DFT results

According to DFT-r2SCAN, Cd$_6$SnSb [No. 123] has a ΔE$_f$ of 0.11 eV/atom. At the HSE06@PBE level, a sheet of ZrSSe [P3m1] (1 layer) shows an electron affinity of 4.70 eV. According to HSE06@PBE, a (11-20) film of GaAlP2 (about 8 Å thick ({110} on the underlying cubic axes), with Sb for the outermost P) has a computed band gap E$_g$ of 0.66 eV. According to AM05, BaGa$_2$H$_2$ [No. 164] has a density of states N(E) averaged over approximately E$_F$ ± 0.4 eV of 0.071 states/eV per atom. According to MACE-MPA-0 (machine-learned potential), In3P2As [I-4m2] has a lowest q = 0 optical phonon frequency ν$_{opt}$ (minus sign if imaginary) of 60.81 cm^-1. At the DFT-PBEsol level, the hcp Cu(10$\bar{1}$0) surface (8.7 Å slab) shows a workfunction of 4.73 eV. Measurements on Cu (Fm-3m) find a work function of 4.7 eV (photoelectric). According to DFT-PBEsol, SiGe$_2$N$_4$ [No. 11] has a ΔE$_f$ of -0.50 eV/atom. According to PET-OMat-S (machine-learned potential), the Ta$_2$Co(101) surface [No. 140] (7.7 Å slab) has a specific surface energy of 2.61 J m-2. At the revPBE level, the (110) surface of L10 CoPt [P4/mmm] (3.8 Å film) shows a computed band gap E$_g$ of 0.00 eV. In experiments on bulk CoPt (phase not stated), the band gap is 0 eV (metallic, no gap). At the HSE06@PBE level, GaAl2PAs2 [I-4m2] shows a computed band gap E$_g$ of 2.03 eV. At the DFT (LDA) level, a sheet of TiAsCl (remark: doubtful) shows an IP of 5.23 eV. At the DFT-PBEsol level, the PdPtGeSi(100) surface [No. 31] (7.1 Å slab) shows a specific surface energy of 1.54 J m-2. At the DFT-PBE level, HfGeZrTiO$_8$ [No. 3] shows a compression modulus of 175 GPa. At the DFT-r2SCAN level, the MgSc$_2$GeO$_6$(010) surface [No. 14] (8.0 Å slab) shows a specific surface energy of 1.63 J m-2. According to SevenNet-0 (machine-learned potential), SnSiO$_4$ [No. 18] has an average volume per atom of 10.0 Å^3/atom. According to WC, a neutral vacant Hf site (Va$_{\mathrm{Hf}}$) in Hf$_3$GeO$_8$ [No. 215] (24-atom supercell) has a cell spin magnetic moment of 4 μB and a largest local magnetic moment (spin contribution) of 0.586 μB. At the PET-OMAD-S+D3(BJ) (machine-learned potential) level, Zn$_6$Te$_2$SSe$_3$ [No. 5] shows an average volume per atom of 22.8 Å^3/atom. According to HSEsol, ScAlN$_2$ [No. 123] has a computed band gap E$_g$ of 1.78 eV. According to PBE+D3(BJ), neutral antisite Mg on the Zn sublattice (Mg$_{\mathrm{Zn}}$) in MgZnO$_2$ [No. 156] (36-atom host supercell, chemical potentials taken from the elemental phases) (remark: doubtful: it includes the strain energy of another functional's geometry) has an E$_f$ of -2.41 eV. According to PET-OMAD-S (machine-learned potential), Li$_4$Cd$_2$SnGeS$_8$ [No. 6] has an elastic Debye temperature θ$_D$ of 258.8 K. At the DFT (LDA) level, the rutile SnO$_2$(100) surface (11.9 Å slab) shows an electron affinity of 7.12 eV. In experiments on SnO2 (P42/mnm), the electron affinity is 4.9 eV. At the DFT-PBE level, Ga$_5$As$_4$Sb [No. 8] shows a computed minimum vertical band gap of 0.332 eV. At the rSCAN level, a neutral Cr vacancy in TiCrN2 [P4/mmm] (32-atom cell, from the pure elements) (remark: doubtful: it includes the strain energy of another functional's geometry) shows an E$_f$ of 0.92 eV. At the rev-vdW-DF2 level, a Cl substitutional on S (Cl$_{\mathrm{S}}$) in Ge$_2$SSe [No. 31] (doped with 12.5% chlorine) shows a unit-cell parameter a of 3.793 angstrom, a length of lattice vector b of 10.95 angstrom, a c of 4.246 angstrom, a mean dopant–neighbour distance over the 3 closest atoms of 2.768 angstrom and a relative change in mean atomic volume of -0.643 %.